Calculated properties

Formula & Space group & Theory & Result \\
\hline
C6H8Cl2N2Pd & P2/c & r²SCAN+rVV10 & m_e* (5° from a*) 0.86 m_0; m_e* along b 5.8 m_0; electron effective mass along a direction 5° from [001] 7.7 m_0 \\
K2Zr(AsO4)2 & P-3, no. 147 & r²SCAN & conduction-band effective mass parallel to the ab plane 1.4 m_0; conduction-band effective mass along c 27 m_0 \\
RbNaTeBr6 & P312, no. 149 & r²SCAN+rVV10 & conduction-band effective mass parallel to the ab plane 2.1 m_0; conduction-band effective mass along c 1.1 m_0 \\
BaAgScS3 & Cmcm & r²SCAN & conduction-band effective mass along a 0.51 m_0; m_e* along b 1.8 m_0; conduction-band effective mass along c 1.9 m_0 \\
BaCu2Ge2O7 & Pnma, no. 62 & r²SCAN & conduction-band effective mass along c 3.0 m_0; conduction-band effective mass along a 34 m_0 \\
C6H10Cl2N2O & P-1, no. 2 & r²SCAN+rVV10 & conduction-band effective mass along a 1.4 m_0; electron effective mass at 18° from the b axis 32 m_0 \\
CuC10O2N2H8S2 & P-1, no. 2 & r²SCAN+rVV10 & m_e* at 7° from [10−1] 5.3 m_0; electron effective mass at 16° from the b axis 22 m_0; m_e* at 34° from [1−11] 29 m_0 \\
Cs2Ag2CdCl6 & R-3m & r²SCAN+rVV10 & conduction-band effective mass parallel to the ab plane 0.28 m_0; conduction-band effective mass along c 0.39 m_0 \\
Na2Mg2BiAs & P4mm, no. 99 & r²SCAN+rVV10 & conduction-band effective mass parallel to the ab plane 0.13 m_0; conduction-band effective mass along c 0.19 m_0 \\
FeAu2InO6 & C2/c, no. 15 & r²SCAN+U & m_e* along b 0.71 m_0; m_e* (5° from a*) 2.1 m_0; electron effective mass along a direction 5° from [001] 25 m_0 \\
ordered Hg0.5Zn0.5S & Pmn2_1, no. 31 & r²SCAN & m_e* along b 0.12 m_0; conduction-band effective mass along a 0.13 m_0; conduction-band effective mass along c 0.14 m_0 \\
KBa2P5O15 & Pc & r²SCAN & electron effective mass at 11° from c* 0.51 m_0; m_e* along b 0.55 m_0; m_e* (11° from [100]) 0.57 m_0 \\